Simulation summary

* a 5-layer stack of MoS2 in AbA CaC AbA CaC AcA stacking, sites lettered from the bottom, anions in capitals: LDA (remark: not checked against measurements) energy of the valence band top measured from the vacuum level above -5.377 eV, conduction-band minimum (CBM) measured from the upper-surface vacuum level -4.577 eV
* H diffusion along the Σ5 (310)[001] symmetric tilt grain boundary in fcc Rh: RPBE (remark: the same calculation in r2SCAN missed its lab check) energy of H in the substitutional position above its ground-state configuration there 1.09 eV, interstitial H energy relative to the most stable H site there 0.00 eV
* regular Al-O bond near the interface of Al2O3 on Al0.25Ga0.75N(0001), 1.6 Å into the amorphous Al2O3 from interface 1, the Ga face, (0001), of Al0.25Ga0.75N against Al2O3, total charge 0, reaction: among the atoms of Al-O + H2O, a step that breaks Ga-O, O-Al, O-Al, Al-O and O-H and forms Ga-O, Al-O, O-H, O-Al, Al-O, Al-O and Al-O: HSE06 + transition-state theory with a kT/h prefactor (remark: one path at one site in one model; a more direct path may be much lower; not checked against measurements) log10 of the ZPE-corrected forward rate constant in s⁻¹ at 125 °C 5.6, log10 of the ZPE-corrected forward rate constant in s⁻¹ at 400 °C 8.8, common logarithm of the zero-point-corrected back-reaction rate in s⁻¹ at 125 °C -2.5, common logarithm of the zero-point-corrected back-reaction rate in s⁻¹ at 400 °C 4.0
* Lu7Te (Cmcm), r2SCAN structure, axes a < b < c: PBEsol + Boltzmann transport with a constant relaxation time (remark: the same calculation in r2SCAN missed its lab check on Hall coefficients for a constant mean free path; a lower, magnetic state may exist; so anisotropic that a polycrystal's value can lie far from the mean) ordinary low-field Hall coefficient R<sub>H</sub> for B ∥ a at 295 K (negative for electrons) -27.2 ×10⁻¹⁰ m³/C, ordinary low-field Hall coefficient R<sub>H</sub> for B ∥ b at 295 K (negative for electrons) -0.126 ×10⁻¹⁰ m³/C, normal Hall coefficient at 295 K in a weak magnetic field parallel to c (negative for n-type conduction) -5.02 ×10⁻¹⁰ m³/C, direction-averaged ordinary low-field Hall coefficient R<sub>H</sub> at 295 K (negative for electrons) -10.8 ×10⁻¹⁰ m³/C
* single Ni atom adsorbed on a free-standing 1H-MoS<sub>2</sub> monolayer containing one substitutional Re at one Mo site: rev-vdW-DF2 on r2SCAN+rVV10 geometries (remark: the same calculation in r2SCAN+rVV10 missed its lab check) E<sub>sheet</sub> + E<sub>free</sub> atom − E<sub>sheet</sub>+atom at the most stable site 3.43 eV, ΔE<sub>TS</sub> for atom permeation, referenced to the gas-phase atom -0.45 eV, energy relative to an adatom on the pristine sheet at its deepest site 0.00 eV, ΔE<sub>TS</sub> for passing through the sheet (ref. adatom on pristine sheet) 2.97 eV
* anatase TiO2 with 2 Bi for Ti and 1 O vacancy in 8 formula units, lowest arrangement found, stress-free, space group P-1, the ideal anatase cell's axes a ≤ b, single domain at 0 K and fixed strain: LDA (remark: the same calculation in r2SCAN+rVV10 missed its lab check; the anatase cell is probably only metastable; the field probably drives it into or near another form) b-axis relative permittivity between −1 and +1 MV/cm 102, induced polarisation along the b axis at 1 MV/cm 8.92 μC cm⁻², W<sub>st</sub> (1 MV/cm, E ∥ b) 5.63 J/cm³
* SiClF<sub>2</sub>* → SiF<sub>2</sub>* + Cl* on the Ni/Si-terminated NiSi(010) surface (lattice parameters b < a < c): r2SCAN+rVV10//rev-vdW-DF2 (remark: the same calculation in rev-vdW-DF2 missed its lab check) energy barrier for the surface reaction from the adsorbed initial state 0.19 eV
* gaseous SiF2(NH2), name: amidodifluorosilicon: B2GP-PLYP-D3(BJ)//ωB97X-D3(BJ) (remark: not checked against measurements) ionization energy without geometry relaxation 8.90 eV, adiabatic IE 7.52 eV, vertical first electron affinity 0.84 eV, electron affinity (adiabatic) 1.61 eV, anion vertical electron detachment energy (VEDE) 2.48 eV